First-principles data

Q: What does MACE-MPA-0 (machine-learned potential) give for K3NaMoWO8 (space group P3m1) (+1% uniaxial strain along [11-20], other dimensions held) (remark: doubtful: the cells may differ in a second way, such as a distortion that only some of them made, so their differences needn't come from the stated change; without LO-TO splitting)?
A: The ω_max(Γ) is 880 cm-1.

Q: What does PET-OMat-S (machine-learned potential) give for CuTe2Y (space group P2/m, monoclinic)?
A: The volume is 28.1 Å^3/atom.

Task: estimate the hybrid DFT (HSE06) result for C2GeNb4Sb (space group P-6m2, hexagonal).
Answer: mean density of states in a window of roughly ±0.2 eV centred on EF 0.429 states/eV per atom

Task: estimate the PET-OMat-S (machine-learned potential) result for ordered InAs0.75Sb0.25 (space group P3m1, trigonal).
Answer: formation energy per atom -0.18 eV/atom